DFT results

Calculations on monoclinic CsBi (P2<sub>1</sub>/c, #14) with r2SCAN+rVV10 yield a theoretical density of 5.89 g/cc, an energy above the convex hull of competing phases of -43 meV/atom and a cohesive energy (E<sub>coh</sub>) of 2.20 eV/atom. Calculations on monoclinic K<sub>3</sub>Ga<sub>2</sub>V<sub>3</sub>O<sub>12</sub> (C2/c, #15) with r2SCAN+U yield a theoretical density of 3.73 g/cc and an energy above the convex hull of competing phases of 47 meV/atom. Calculations on RbSrBi (Pnma) with r2SCAN yield a theoretical density of 4.78 g/cc, an energy above the convex hull of competing phases of -51 meV/atom and a cohesive energy (E<sub>coh</sub>) of 2.49 eV/atom. With r2SCAN, we obtain for 21R-Ba<sub>7</sub>Ca<sub>2</sub>Mn<sub>5</sub>O<sub>20</sub> a theoretical density of 5.42 g/cc, an energy above the convex hull of competing phases of -11 meV/atom and a cohesive energy (E<sub>coh</sub>) of 5.39 eV/atom. With r2SCAN+rVV10, we obtain for tetragonal Sr<sub>4</sub>Sb<sub>2</sub>Te (I-42d, #122) a theoretical density of 4.87 g/cc, an energy above the convex hull of competing phases of -33 meV/atom and a cohesive energy (E<sub>coh</sub>) of 3.78 eV/atom. Calculations on rhombohedral ZnAl<sub>3</sub>ZrN<sub>5</sub> (R3m, #160) with r2SCAN yield a theoretical density of 4.57 g/cc, an energy above the convex hull of competing phases of 24 meV/atom and a cohesive energy (E<sub>coh</sub>) of 5.59 eV/atom. Calculations on orthorhombic BiMnGeO<sub>5</sub> (Pbam, #55) with r2SCAN+U yield a theoretical density of 7.27 g/cc. In experiments on PbSnS2 (teallite, Pnma), the density is 6.36 g/cm³. With r2SCAN, we obtain for PbSnS2 (R-3m) a theoretical density of 6.31 g/cc, an energy above the convex hull of competing phases of 53 meV/atom and a cohesive energy (E<sub>coh</sub>) of 3.50 eV/atom. In experiments on Fe2O3 (trigonal, R-3c), the density is 5240 kg/m³ (293 K). Calculations on Rh2O3(II)-type Fe<sub>2</sub>O<sub>3</sub> with r2SCAN+U yield a theoretical density of 5.38 g/cc and an energy above the convex hull of competing phases of 58 meV/atom. With r2SCAN+rVV10, we obtain for triclinic CsSbSe<sub>4</sub> (P-1, #2) a theoretical density of 4.71 g/cc, an energy above the convex hull of competing phases of 51 meV/atom and a cohesive energy (E<sub>coh</sub>) of 2.91 eV/atom. Calculations on tetragonal Sn<sub>4</sub>S<sub>5</sub> (I4/m, #87) with r2SCAN+rVV10 yield a theoretical density of 4.87 g/cc, an energy above the convex hull of competing phases of 105 meV/atom, a cohesive energy (E<sub>coh</sub>) of 3.67 eV/atom and a N(E<sub>F</sub>) of 0.37 per eV per atom. Calculations on monoclinic Si<sub>2</sub>TeS<sub>3</sub> (P2<sub>1</sub>, #4) with r2SCAN+rVV10 yield a theoretical density of 2.92 g/cc, an energy above the convex hull of competing phases of 30 meV/atom and a cohesive energy (E<sub>coh</sub>) of 4.12 eV/atom. Experimentally, CaGeO3 (Pnma) has a density of 5.17 g/cm³ (perovskite). With r2SCAN, we obtain for CaGeO<sub>3</sub> perovskite (Pnma, #62) a theoretical density of 5.13 g/cc, an energy above the convex hull of competing phases of 60 meV/atom and a cohesive energy (E<sub>coh</sub>) of 5.34 eV/atom. With r2SCAN, we obtain for monoclinic Ag<sub>2</sub>MgSnSe<sub>4</sub> (Pc, #7) a theoretical density of 5.11 g/cc, an energy above the convex hull of competing phases of -5 meV/atom and a cohesive energy (E<sub>coh</sub>) of 3.19 eV/atom. With r2SCAN, we obtain for rhombohedral Sr<sub>5</sub>Ca<sub>4</sub>MgTe<sub>10</sub> (R3m, #160) a theoretical density of 4.46 g/cc, an energy above the convex hull of competing phases of 45 meV/atom and a cohesive energy (E<sub>coh</sub>) of 3.94 eV/atom. Calculations on monoclinic HgBe<sub>3</sub>F<sub>6</sub> (Cm, #8) (no spin) with r2SCAN+rVV10 yield a theoretical density of 3.35 g/cc and a cohesive energy (E<sub>coh</sub>) of 4.86 eV/atom.